Computed values

- Si2N2O (Cmc21), +2% uniaxial strain along [100], other dimensions held: DFT-LDA harmonic average of the effective mass of holes over crystal directions 1.845 m0
- rhombohedral Ge₂Bi₂Te₅ (R3m), (0001)-plane biaxial strain: +0.5%: rev-vdW-DF2 energy difference ΔE with respect to the unstrained lattice 0.311 meV/atom, mean in-plane stress σ∥ (positive = tensile) 0.357 GPa
- hexagonal niobium disilicide, uniaxial strain ∥ [11̄00]: +3%, transverse dimensions constant: DFT (PBEsol) density of electronic states g(E) within roughly 0.2 eV on either side of the Fermi level 0.382 states/eV per atom, energy difference ΔE with respect to the unstrained lattice 13.98 meV/atom, uniaxial stress σ (positive in tension) 10.01 GPa
- rhombohedral ordered Ta₀.₈Nb₀.₂C (R3̄m): PET-MAD-S 1.6 (machine-learned potential) minimum optical phonon frequency ω_min at the Γ point (imaginary modes negative) 75.01 cm-1
- tetragonal VTaS₅ (I4mm), external pressure of 6 GPa: r2SCAN meta-GGA density of electronic states g(E) within roughly 0.2 eV on either side of the Fermi level 0.458 states/eV per atom
- 6H-silicon carbide (P6₃mc): DFT (PBEsol) cell length a 3.079 Å, c-axis lattice parameter 15.11 Å, calculated density 3.221 g/cc, mean nearest-neighbour distance 1.885 Å [experimental value: a = 3.073, c = 15.118 Å (6H), density 3.2 g/cm³ (α (6H))]
- rhombohedral Al₄In₃P₃As₄ (R3m), under uniaxial strain of -0.8% in the [0001] direction: r2SCAN meta-GGA volume 24.0 Å³/atom
- cubic ordered GaSb₀.₇₅As₀.₂₅ (P4̄3m), under uniaxial strain of -2% in the [001] direction: DFT (PBEsol) volume 26.9 Å³/atom